Computed values

According to DD-PBE0 on HSE06 geometries, a substitutional Sc impurity at the Mg site next to a substitutional Sc impurity at the Mg site (Sc(Mg)–Sc(Mg)) in magnesium oxide (MgO) (space group Fm3̄m) (charge +1, spin 1/2, about D2h symmetry, nucleus: Sc with 6 O at 2.11 to 2.17 Å, part of the defect and with the most spin, mean of 2 alike) (remark: not checked against measurements) has an e²qQ/h of ⁴⁵Sc of 1.82 MHz.
At the r2SCAN level, Na diffusion by exchange with a vacancy in vanadium nitride (VN) (space group P6̄m2) (on the V sublattice, in a pair with one V vacancy) (remark: not checked against measurements; a structure wasn't relaxed in its final electronic state) shows an impurity–vacancy binding energy (positive if attractive) of 0.49 eV.
According to BEEF-vdW on rescaled rev-vdW-DF2 geometries, Ag substituting for one Mo atom in the first layer of the Mo(111) surface (remark: the same calculation in rev-vdW-DF2 missed its lab check on pure metals) has an E_f(Ag_Mo) with respect to solid Ag and Mo of -0.26 eV and an energy of segregation from the corresponding site 5.2 Å deep to this site (negative if favorable) of -2.59 eV.
At the PBEsol level, zinc atoms randomly occupying aluminum lattice sites in scandium trialuminide (Al₃Sc) (space group Pm3̄m) (4% of Al sites, equivalent to 2.9 per 100 total lattice sites) shows a typical d_NN(Zn–Zn) of 5.19 Å, a typical separation of Zn from its nearest Sc neighbour of 2.89 Å, a typical separation of Zn from its nearest Al neighbour of 2.85 Å, a typical d_NN(Sc–Sc) of 4.06 Å, a typical separation of Sc from its nearest Al neighbour of 2.87 Å and a typical d_NN(Al–Al) of 2.87 Å.
At the HSE06 level, near-interfacial V_O in an amorphous La₂O₃/SiO₂ bilayer, both layers amorphous (2.4 Å deep in a-La₂O₃, measured from interface 1) (remark: one site in one model; the glass itself may hold the carrier; a lower electronic state wasn't relaxed; a broken-symmetry spin state; this method missed its lab check) shows a thermodynamic charge-state transition energy (-1/-2) measured from the valence band top of amorphous La₂O₃ of 4.66 eV.
According to ωB97M-V//ωB97X-D3(BJ), gaseous Mn(CF3)(CO)4 (name: tetracarbonyl(trifluoromethyl)manganese) (remark: a ground state's spin is unsure) has an E(cation, optimized) − E(cation, neutral geometry) of -0.61 eV.
According to ωB97M-V/SMD//B3LYP-D4, aqueous-phase scission of the tungsten–oxygen bond in WO₂(OH)-OWO₂OH (a molecular model for WO₃) by HF (extra explicit waters: 4, etchant: 1 M, path: new group binds to the metal first) (remark: this method missed its lab check; includes the metal's uptake of water; the metal may hold too few waters; forms with a further bridge, which can be much lower, were left out) has a ΔE_elec of the reactant complex vs. separated reactants of -121.4 kJ/mol, an E_elec rel. to isolated reactants (TS1, W-F formation, 2 × H transfer) of -102.4 kJ/mol, a relative electronic energy of the intermediate with the bond uncleaved and a new ligand other than water at the metal center (separated reactants = 0) of -164.1 kJ/mol, an electronic energy of the tungsten–oxygen bond cleavage transition state (TS2) referenced to the infinitely separated reactants of -100.0 kJ/mol and an electronic energy of the product complex relative to the isolated reactants of -133.1 kJ/mol.
According to B3LYP-D4/C-PCM, the aqueous-phase TS2 for H₃O⁺ acid hydrolysis of the Ga-Sb bond in the GaSb model cluster GaCl₂(H₂O)-SbH₂ (3 further explicit waters, etchant at 1 mol/L, hydrolysis; at this point: Ga-Sb breaks) (remark: the vibrations don't confirm a saddle) has a Ga(central)–Sb(leaving) bond length of 3.487 Å and an imaginary frequency magnitude of 26 cm⁻¹.
At the PBEsol on HSE06 geometries level, a substitutional Y impurity at the Hf site next to a substitutional Si impurity at the Hf site (Y(Hf)–Si(Hf)) in ferroelectric orthorhombic hafnium oxide (charge 0, spin 1/2, about C1 symmetry, nucleus: O with 2 Hf at 1.99 to 2.05 Å and 1 O at 2.19 Å, with the most spin) (remark: a lower, rearranged state exists; the electron may be partly the host's own) shows a ¹⁷O isotropic hyperfine coupling constant of -25.6 MHz, an axial component of the ¹⁷O hyperfine tensor, (A∥ − A_iso)/2 of -78.4 MHz, a ¹⁷O NQCC of -7.99 MHz and a ∫(ρ↑ − ρ↓) dV over the atom's Voronoi cell of 0.501 electrons.
According to HSE06 on r2SCAN geometries, an In atom (bonded to 5 O and 1 H; to 5 O without the defect; 1.99 Å from the defect) at interstitial H (charge -1; as H on metal; nearest metals In at 1.9 Å, In at 2.0 Å, Zn at 2.7 Å, In at 3.2 Å and In at 3.4 Å) in indium zinc oxide (amorphous, 5 In per 1 Zn) (remark: such values missed their lab check, which had only other elements; a learned potential made the glass; usually not the lowest form at this charge) has a C_Q(¹¹⁵In) of 190 MHz.
According to LDA, ZrO₂:Ti (Pca2₁, Ti on 12.5% of cation sites) (epitaxially strained to the (111) plane of the polar phase at +2% biaxial strain, in its own lowest-energy orientation, single Zr₂₈Ti₄O₆₄ SQS) (remark: not checked against measurements; the best-oriented polar phase is strongly distorted) has a shortest axis of the pseudocubic unit cell of 4.999 Å, a second-longest pseudocubic lattice parameter of 5.030 Å and a maximum pseudocubic lattice parameter of 5.254 Å.
According to transition-state theory on r2SCAN+rVV10 with PBEsol's prefactor, a single manganese adatom at an A-type step, with its square microfacet, on Pd(111) (remark: this method missed its lab check on barriers; the slab's magnetism may be an artefact) has a k_terrace per path for hopping (T = 25 °C) of 4.3e+10 s⁻¹ and a k_terrace per path for hopping (T = 100 °C) of 9.6e+10 s⁻¹.